Calculated properties

r²SCAN gives YZrAs (P4/nmm) a minimum Zr–As interatomic distance of 2.90 Å and a minimum Y–As interatomic distance of 3.02 Å.
r²SCAN gives K3CmF8 (I4/mmm) a shortest Cm–F bond length of 2.20 Å and a minimum K–F interatomic distance of 2.68 Å.
r²SCAN predicts that Ba₂Ir₂In₃Sn (No. 8) has a minimum Ir–Sn interatomic distance of 2.74 Å, a minimum Ir–In interatomic distance of 2.76 Å and a minimum Ba–Ir interatomic distance of 3.17 Å.
r²SCAN predicts that Mg₂FeIr₅B₂ (No. 127) has a minimum Ir–B interatomic distance of 2.16 Å, a minimum Fe–Ir interatomic distance of 2.57 Å and a minimum Mg–B interatomic distance of 2.62 Å.
r²SCAN gives orthorhombic Ca₂Ge a minimum Ca–Ge interatomic distance of 2.99 Å.
r2SCAN+rVV10 predicts that Rb₂SrMgI₆ (No. 148) has a minimum Mg–I interatomic distance of 2.92 Å, a minimum Sr–I interatomic distance of 3.23 Å and a minimum Rb–I interatomic distance of 3.63 Å.
r²SCAN predicts that Ti3Cr2Si3 (P63/mcm) has a first-neighbor distance r(Cr–Cr) of 2.41 Å, a minimum Cr–Si interatomic distance of 2.51 Å and a minimum Ti–Si interatomic distance of 2.55 Å.
r²SCAN predicts that HfZrCuGe₄ (No. 63) has a minimum Cu–Ge interatomic distance of 2.45 Å, a first-neighbor distance r(Ge–Ge) of 2.60 Å, a minimum Hf–Ge interatomic distance of 2.76 Å and a minimum Zr–Ge interatomic distance of 2.81 Å.
r2SCAN+rVV10 gives Ba₂MgIn₂Bi₄ (No. 12) a minimum In–Bi interatomic distance of 2.94 Å, a minimum Mg–Bi interatomic distance of 3.21 Å and a minimum Ba–Bi interatomic distance of 3.53 Å.
r²SCAN predicts that ScIrSn (No. 189) has a minimum Ir–Sn interatomic distance of 2.70 Å and a minimum Sc–Ir interatomic distance of 2.89 Å.
r²SCAN predicts that GdNiCuSi2 (I-4m2) has a minimum Cu–Si interatomic distance of 2.33 Å, a minimum Ni–Si interatomic distance of 2.33 Å and a minimum Gd–Si interatomic distance of 3.06 Å.
r²SCAN predicts that La3Rh8Sn (R3m) has a first-neighbor distance r(Rh–Rh) of 2.64 Å, a minimum Rh–Sn interatomic distance of 3.03 Å and a minimum La–Rh interatomic distance of 3.07 Å.
r2SCAN+rVV10 predicts that CaLa₃Y₂Se₆ (No. 12) has a minimum Y–Se interatomic distance of 2.88 Å, a minimum Ca–Se interatomic distance of 2.89 Å and a minimum La–Se interatomic distance of 3.04 Å.
r²SCAN gives Sc3Ni8Ag (R3m) a first-neighbor distance r(Ni–Ni) of 2.38 Å, a minimum Sc–Ni interatomic distance of 2.73 Å and a minimum Ni–Ag interatomic distance of 2.80 Å.
r²SCAN gives Fe5Ga2Si (I4/mmm) a first-neighbor distance r(Fe–Fe) of 2.56 Å, a minimum Fe–Si interatomic distance of 2.56 Å and a first-neighbor distance r(Ga–Ga) of 2.57 Å.
r²SCAN gives Hf₃Zn₃C (No. 227) a minimum Hf–C interatomic distance of 2.27 Å and a first-neighbor distance r(Zn–Zn) of 2.59 Å.
r2SCAN+U predicts that Sr₂YFeO₅ (No. 36) has a minimum Fe–O interatomic distance of 1.87 Å, a minimum Y–O interatomic distance of 2.25 Å and a minimum Sr–O interatomic distance of 2.52 Å.
r²SCAN gives Ce₂S₅ (No. 137) a first-neighbor distance r(S–S) of 2.38 Å and a minimum Ce–S interatomic distance of 2.82 Å.
r²SCAN gives La₃RuGe (No. 6) a minimum La–Ru interatomic distance of 2.35 Å and a minimum La–Ge interatomic distance of 3.03 Å.
r2SCAN+U predicts that Na₄CoPoO₆ (No. 13) has a minimum Po–O interatomic distance of 2.03 Å, a minimum Co–O interatomic distance of 2.10 Å and a minimum Na–O interatomic distance of 2.28 Å.
r²SCAN gives Cu₆TeSe₂ (No. 15) a minimum Cu–Se interatomic distance of 2.37 Å and a minimum Cu–Te interatomic distance of 2.52 Å.
r²SCAN predicts that Cs₂TeO₂F₄ (No. 12) has a minimum Te–O interatomic distance of 1.80 Å, a minimum Te–F interatomic distance of 1.96 Å and a minimum Cs–O interatomic distance of 3.14 Å.
r²SCAN predicts that Mn₂AuSe₄ (No. 227) has a minimum Au–Se interatomic distance of 2.54 Å and a minimum Mn–Se interatomic distance of 2.56 Å.
r²SCAN predicts that CaPd4As2 (Cmmm) has a minimum Pd–As interatomic distance of 2.44 Å and a minimum Ca–Pd interatomic distance of 3.20 Å.
r2SCAN+rVV10 predicts that CsReBr₄ (No. 61) has a first-neighbor distance r(Re–Re) of 2.24 Å, a minimum Re–Br interatomic distance of 2.48 Å and a minimum Cs–Br interatomic distance of 3.61 Å.
r²SCAN gives CaSnB₂S₆ (No. 148) a minimum B–S interatomic distance of 1.81 Å, a minimum Sn–S interatomic distance of 2.58 Å and a minimum Ca–S interatomic distance of 2.83 Å.
r²SCAN predicts that Fe₁₅Ir (No. 221) has a first-neighbor distance r(Fe–Fe) of 2.46 Å and a minimum Fe–Ir interatomic distance of 2.53 Å.
r²SCAN gives Hf₂TiPd₄Sb₄ (No. 121) a minimum Ti–Pd interatomic distance of 2.60 Å, a minimum Pd–Sb interatomic distance of 2.68 Å and a minimum Hf–Pd interatomic distance of 2.69 Å.
r2SCAN+rVV10 gives C5H5NIBr (P-1) a minimum H–N interatomic distance of 1.04 Å, a minimum C–H interatomic distance of 1.08 Å, a first-neighbor distance r(C–C) of 1.38 Å, a minimum C–Br interatomic distance of 1.88 Å and a minimum H–I interatomic distance of 2.48 Å.
r²SCAN predicts that ZrIr₂In₇ (No. 139) has a minimum Ir–In interatomic distance of 2.67 Å, a first-neighbor distance r(In–In) of 3.14 Å and a minimum Zr–In interatomic distance of 3.17 Å.
r2SCAN+rVV10 predicts that CaYbInSe₄ (No. 62) has a minimum In–Se interatomic distance of 2.55 Å, a minimum Yb–Se interatomic distance of 2.84 Å and a minimum Ca–Se interatomic distance of 2.91 Å.
r²SCAN predicts that Ba8In2Si (C2/m) has a minimum Ba–Si interatomic distance of 3.40 Å and a minimum Ba–In interatomic distance of 3.56 Å.